Computed values

Within SevenNet-0 (machine-learned potential), Ti4WCN4 (Imm2, #44) is found to have a mean atomic volume of 9.8 Å3/atom.

Within PBEsol, PbTiO3 (R32, #155) is found to have a calculated band gap of 0.41 eV.

BaCrSb2 (I4/mmm, #139) (+0.8% uniaxial strain along [001]) was studied in PBEsol, where its net magnetization equals 0.00 μB per atom.

Within rev-vdW-DF2, B3N2As (Cm, #8) is found to have a calculated density of 3.552 g/cm3, a mean nearest-neighbor separation of 1.567 Å, a cell parameter a of 4.712 Å, a b of 8.284 Å, a lattice constant c of 3.448 Å and a β (conventional cell) of 109.9 deg.

Within LDA, PdNiSi2 (Pmn21, #31) (-1% biaxial strain in the (010) plane) is found to have a mean atomic volume of 12.9 Å3/atom.

w-BN (P63mc, #186) was studied in LDA, where its total energy with respect to the P63/mmc structure equals -45.63 meV/atom.

PbSbO3 (Fm-3m) was studied in PBEsol (remark: doubtful: the gap is so narrow that the bands may be crossed or inverted), where its calculated band gap equals 0.05 eV.

LaYFe2O6 (P4/mmm, #123) was studied in optB88-vdW, where its net magnetization equals 0.54 μB per atom.

Within rev-vdW-DF2, AlB3N4 (Pmm2, #25) (at 1.5 GPa) (remark: doubtful) is found to have a harmonic average of the effective mass of holes over crystal directions of 1.127 m0.

K2AgMnF6 (Fm-3m, #225) was studied in PBEsol, where its density of electronic states g(E) within roughly 0.2 eV on either side of the Fermi level equals 0.219 states/eV per atom, its near-E_F spin polarization equals 100 % and its max. atomic spin moment m_s equals 3.758 μB.

NaPb (Pm-3m, #221) was studied in r2SCAN, where its density of electronic states g(E) within roughly 0.2 eV on either side of the Fermi level equals 0.392 states/eV per atom, its Fermi velocity averaged over the Fermi surface equals 13.26 10⁵ m/s and its total energy with respect to the P4/mmm structure equals 14.15 meV/atom.

Within PBEsol, Si7C4Ge3 (Imm2) is found to have a density of electronic states g(E) within roughly 0.4 eV on either side of the Fermi level of 0.166 states/eV per atom.

GeHf3O8 (Cmmm, #65) was studied in HSE06@PBE, where its calculated band gap equals 4.13 eV.

Sn2Si4C5Ge (P3m1, #156) (-1% biaxial strain in the (0001) plane) was studied in rev-vdW-DF2, where its density of electronic states g(E) within roughly 0.4 eV on either side of the Fermi level equals 0.149 states/eV per atom, its strain energy equals 3.490 meV/atom and its average in-plane stress (σ_xx + σ_yy)/2 (tensile > 0) equals -4.009 GPa.

In2B2N3As (Pmm2, #25) was studied in r2SCAN+rVV10, where its mean atomic volume equals 13.3 Å3/atom.

Within PBE, PdNi (R-3m, #166) (-0.5% uniaxial strain along [11-20]) is found to have a cell parameter a of 2.698 Å, a lattice constant c of 12.72 Å, a calculated density of 10.30 g/cm3, a mean nearest-neighbor separation of 2.629 Å, a minimum first-shell distance around Pd of 2.629 Å and a first-shell Pd bond distance (max.) of 2.698 Å.